DFT results

compound  symmetry  system  method  remark  result
MgN₂Zr  #62  (001) surface plane, 11.1 Å slab  HISS  doubtful: it includes the strain energy of another functional's geometry  γ_surf 1.6 J m⁻²
L21 AlFe₂Mn  -  (110) surface plane, 4.0 Å slab  r2SCAN+rVV10  not the ground state; doubtful  WF 4.7 eV
AlNaSi  #129  Si-site Ge (GeSi), 1 of 8 replaced  DFT-r2SCAN  -  density of electronic states g(E) within roughly 0.4 eV on either side of the Fermi level 0.111 states/eV per atom
CrNiPt₂  #123  Cr-site W (WCr), dopant: W, 12.5%  DFT-r2SCAN  -  density of electronic states g(E) within roughly 0.4 eV on either side of the Fermi level 0.897 states/eV per atom; spin polarisation near the Fermi level 25.40 %; cell spin magnetic moment 27.76 Bohr magnetons; maximum spin magnetic moment on a single atom 3.184 Bohr magnetons
S₃TeZr₂  #12  neutral Te vacancy (VTe), 36-atom supercell  rVV10  -  density of electronic states g(E) within roughly 0.4 eV on either side of the Fermi level 0.393 states/eV per atom
GeTiZr  #189  (10-10) surface plane, 18.3 Å slab  PET-MAD-S 1.6 (machine-learned potential)  -  γ_surf 2.1 J m⁻²
CdMgS₆Zn₄  #156  neutral H interstitial (Hᵢ), 36-atom cell, μ_i = μ_i(pure element)  MACE-MPA-0 (machine-learned potential)  -  defect formation energy 1.0 eV
As₅BGa₂In₂  #119  (100) surface plane, 7.9 Å slab  DFT-HSE06  doubtful: it includes the strain energy of another functional's geometry  γ_surf 0.5 J m⁻²
Hf₃N₈TaZr₄  #166  Zr-site Ti (TiZr) (site 1 of 2), 1 of 8 replaced  SG4  -  density of electronic states g(E) within roughly 0.4 eV on either side of the Fermi level 0.334 states/eV per atom
Pd₇Si₂Y  #139  (100) surface plane, 6.0 Å slab  DFT-HSE06  -  WF 4.4 eV
Al₂CuNi₂  #156  (11-20) surface plane, 5.9 Å slab  r2SCAN+rVV10  -  γ_surf 1.9 J m⁻²
Nb2CrMn  P4/mmm  neutral Nb vacancy, 32-atom cell, from the pure elements  DFT (LDA)  doubtful: it includes the strain energy of another functional's geometry  defect formation energy 4.9 eV
PdNi2Se2  C2/m  Pt substituting for Ni, 1 in 16  DFT-PBEsol  -  energy of substitution 0.5 eV
CdSn2I6  C2/m  sheet, 1 layer  HSE06+D3  -  valence band maximum below the vacuum level 6.2 eV
Fe₂GeO₅  #63  -  DFT-PBEsol  -  density of electronic states g(E) within roughly 0.4 eV on either side of the Fermi level 0.552 states/eV per atom; spin polarisation near the Fermi level -34.63 %; maximum spin magnetic moment on a single atom 3.162 Bohr magnetons
Mg3ZnO4  Cm  (010) surface, 4.9 Å film  DFT (LDA)  -  valence band maximum below the vacuum level 5.6 eV
HfTiSi  P31m  V substituting for Ti, 1 in 9  r2SCAN+SOC  -  density of electronic states g(E) within roughly 0.4 eV on either side of the Fermi level 0.536 states/eV per atom
Hg5S2Te3  I-4m2  (100) surface, 4.4 Å film  rMS-RPBEl  doubtful: the cells may differ in a second way, such as a distortion that only some of them made, so their differences needn't come from the stated change  E_vac − E_CBM 4.0 eV
Au₄CaPdPt  #119  -  DFT (LDA)  doubtful: it includes the strain energy of another functional's geometry  enthalpy of formation -0.4 eV/atom
La3As2S  Immm  -  PET-OMat-S (machine-learned potential)  -  mean atomic volume 28 A^3/atom
CrCs₂I₆Li  #164  neutral Cs vacancy (VCs), 30-atom supercell  DFT-HSE06  doubtful: the moment doesn't fit the electron count, so bands are partly filled on this k-mesh  theoretical width of the largest electronic gap close to E_F 1.802 eV; theoretical ε(lowest unoccupied) − ε(highest occupied) 0.000 eV; cell spin magnetic moment 8.25 Bohr magnetons; maximum spin magnetic moment on a single atom 3.291 Bohr magnetons
Ga₂SSeTe  #9  (010) surface plane, 10.3 Å slab  DFT-HSE06  -  valence band maximum below the vacuum level 5.8 eV
EuGa₄  #139  -  DFT-PBEsol  -  density of electronic states g(E) within roughly 0.2 eV on either side of the Fermi level 0.372 states/eV per atom; spin polarisation near the Fermi level 45.50 %; maximum spin magnetic moment on a single atom 6.820 Bohr magnetons
BaCl₆InLi  #149  -  DFT-r2SCAN  -  theoretical minimum direct band gap 4.425 eV